Simulation summary

Calculations on an S vacancy with added H near the interface of h-BN on monolayer MoS2 (1.5 Å into the monolayer MoS2 from interface 1) with HSE06+D3(BJ) (remark: one site in one model; this method missed its lab check) yield an isotropic Mo-95 hyperfine coupling constant of the atom with the largest spin density, charge state -1 of 27.3 MHz. With HSE06+D3(BJ), we obtain for a V_S–2H complex near the a-SiO2/monolayer MoS2 interface (interface 1, 1.5 Å deep in the monolayer MoS2) (remark: one site in one model; this method missed its lab check) an isotropic Mo-95 hyperfine coupling constant of the atom with the largest spin density, charge state +1 of 52.7 MHz.